{"compound": "amorphous In-Ga-Zn-O (In:Ga:Zn = 3:1:1)", "system": "H atom (neighbours In at 1.72 Å (which has 4 O), In at 2.18 Å (4 O); nearest O at 2.11 and 2.61 Å) at an O vacancy with one H 2.4 Å away (charge 0; as H on metal; the missing O was bonded to 3 In and 1 Ga; the metals nearest to the vacant site are Ga at 1.6 Å, In at 2.3 Å, In at 2.5 Å, In at 3.6 Å and Ga at 3.8 Å)", "method": "HSE06 on r2SCAN geometries", "remark": "not checked against measurements; a learned potential made the glass; it may ionize in a larger cell; this form is never the stable one in HSE06", "one-third of the trace of the ¹H hyperfine tensor [MHz]": 80.7, "principal hyperfine parameter A_ii of ¹H (smallest in magnitude) [MHz]": 78.4, "¹H HFCC (intermediate-magnitude principal component) [MHz]": 79.0, "largest-magnitude eigenvalue of the ¹H hyperfine matrix [MHz]": 84.8}
{"compound": "amorphous In-Ga-Zn-O (In:Ga:Zn = 3:2:1)", "system": "H atom (neighbours Zn at 1.74 Å (which has 4 O), In at 1.94 Å (4 O); nearest O at 2.72 and 2.81 Å) at an O vacancy holding one H (charge 0; as H on metal; the missing O was bonded to 2 In, 1 Ga and 1 Zn; nearest metals Zn at 1.9 Å, Ga at 2.0 Å, In at 2.5 Å, In at 3.0 Å and In at 3.6 Å)", "method": "HSE06 on r2SCAN geometries", "remark": "not checked against measurements; a learned potential made the glass; it may ionize in a larger cell; this form is never the stable one in HSE06", "one-third of the trace of the ¹H hyperfine tensor [MHz]": 77, "principal hyperfine parameter A_ii of ¹H (smallest in magnitude) [MHz]": 71.0, "¹H HFCC (intermediate-magnitude principal component) [MHz]": 73.0, "largest-magnitude eigenvalue of the ¹H hyperfine matrix [MHz]": 86.0}
{"compound": "low-density amorphous InGaZnO4 (4.75 g/cm³)", "system": "H atom (neighbours In at 1.76 Å (which has 4 O), Zn at 1.93 Å (3 O); nearest O at 2.67 and 2.92 Å) at an O vacancy holding one H (charge 0; as H on metal; the missing O was bonded to 1 In, 1 Ga and 1 Zn; nearest metals In at 2.1 Å, Zn at 2.1 Å, Ga at 3.0 Å, Ga at 3.5 Å and Zn at 3.7 Å)", "method": "LAK on r2SCAN geometries", "remark": "not checked against measurements; a learned potential made the glass; this form is never the stable one in HSE06", "one-third of the trace of the ¹H hyperfine tensor [MHz]": 5.8, "principal hyperfine parameter A_ii of ¹H (smallest in magnitude) [MHz]": 4.7, "¹H HFCC (intermediate-magnitude principal component) [MHz]": 4.7, "largest-magnitude eigenvalue of the ¹H hyperfine matrix [MHz]": 7.9}
{"compound": "amorphous In-Ga-Zn-O (In:Ga:Zn = 5:1:3)", "system": "H atom (neighbours In at 1.85 Å (which has 4 O); nearest O at 2.59 and 2.70 Å) at an O vacancy with one H 2.3 Å away (charge 0; as H on metal; the missing O was bonded to 3 In and 1 Zn; the metals nearest to the vacant site are In at 1.9 Å, In at 2.0 Å, In at 2.7 Å, Zn at 2.7 Å and In at 3.4 Å)", "method": "LAK on r2SCAN geometries", "remark": "not checked against measurements; a learned potential made the glass; the structure isn't a minimum in HSE06; this form is never the stable one in HSE06", "one-third of the trace of the ¹H hyperfine tensor [MHz]": 84.3, "principal hyperfine parameter A_ii of ¹H (smallest in magnitude) [MHz]": 82.5, "¹H HFCC (intermediate-magnitude principal component) [MHz]": 83.7, "largest-magnitude eigenvalue of the ¹H hyperfine matrix [MHz]": 86.8}